Simulation summary

Formula; Space group; System; Method; Remark; Result
HfO2; Pca21; Ti on Hf's site next to a vacancy of O, charge +1, spin 1/2, on the O site with 4 Hf at a mean 2.18 Å, about C1 symmetry, nucleus: Hf with 7 O at 2.03 to 2.26 Å, 3.36 Å from the atom with the most spin; DD-PBE0 on HSE06 geometries; the electron may be partly the host's own; spin density integrated over the atom's Voronoi cell 0.003 electrons
zinc blende GaAs; F4̄3m, #216; Va_As-Zn_Ga pair, charge +1, spin 1/2, about Cs symmetry, nucleus: Ga with 4 As at 2.45 to 2.47 Å, 4.03 Å from the atom with the most spin, mean of 2 alike; r2SCAN on HSE06 geometries; this charge is never the stable one; spin density integrated over the atom's Voronoi cell 0.017 electrons
4H-SiC; P63mc; Mo on Si's site, 4H polytype, charge +1, spin 1/2, on the quasi-cubic site of Si, about Cs symmetry, nucleus: Mo with 4 C at 1.97 to 2.01 Å, part of the defect and with the most spin; HSE06 hybrid DFT; -; "spin density integrated over the atom's Voronoi cell 0.787 electrons; site-projected net spin of s character (PAW sphere) 0.005 electrons; integrated p spin density inside the atomic PAW sphere -0.004 electrons; d-projected spin magnetization within the atom's PAW sphere 0.697 electrons"
θ-Al₂O₃; -; Hf_Al, charge 0, spin 1/2, on the Al site with 6 O at a mean 1.93 Å, about Cs symmetry, nucleus: Al with 4 O at 1.76 to 1.79 Å, 3.0 Å from the atom with the most spin, mean of 2 alike; r2SCAN on HSE06 geometries; -; spin density integrated over the atom's Voronoi cell 0.087 electrons
zinc blende SiGe; -; Fe_Si, an ordered alloy, charge -2, spin 2, about Td symmetry, nucleus: Ge with 4 Si at 2.39 to 2.40 Å, 9.92 Å from the atom with the most spin, mean of 12 alike; PBEsol on HSE06 geometries; a mean over unlike nuclei or directions; spin density integrated over the atom's Voronoi cell 0.002 electrons
wurtzite GaN; -; Si_Ga-Ca_Ga pair, charge +1, spin 1/2, about C1 symmetry, nucleus: Si with 4 N at 1.73 to 1.80 Å, part of the defect, 5.36 Å from the atom with the most spin; HSE06 hybrid DFT; -; spin density integrated over the atom's Voronoi cell 0.000 electrons
zinc blende GaP; -; Au_Ga, charge -1, spin 1/2, about Cs symmetry, nucleus: P with 4 Ga at 2.35 to 2.37 Å, 3.84 Å from the atom with the most spin; DD-PBE0 on HSE06 geometries; -; spin density integrated over the atom's Voronoi cell 0.018 electrons
diamond-cubic Ge; -; Au_Ge, at the measured lattice, charge -2, spin 1/2, about Cs symmetry, nucleus: Ge with 4 Ge at 2.43 to 2.46 Å, 6.12 Å from the atom with the most spin; r2SCAN on HSE06 geometries; sensitive to the k-mesh; spin density integrated over the atom's Voronoi cell 0.016 electrons